First-principles data

crystal & symmetry & method & result \\
\hline
Rb2ZnAsH & P21/m & r2SCAN+rVV10 & electron occupation of the 4p subshell per arsenic atom 4.7; centre of gravity of the occupied As 4p states with respect to the top of the valence band -0.86 eV; electron occupation of the 1s subshell per hydrogen atom 1.6; centre of gravity of the occupied H 1s states with respect to the top of the valence band -3.48 eV \\
Hf4BSe5 & C2/m & r2SCAN & R(450 nm) 37 %; R(550 nm) 37 %; R(633 nm) 39 %; R(650 nm) 40 % \\
PdSb3 & Im-3 & r2SCAN+rVV10 & formation energy -0.2 eV per atom \\
Cu2AgBaF8 & I-4 & r2SCAN+U & average volume per atom 13 Å³ per atom \\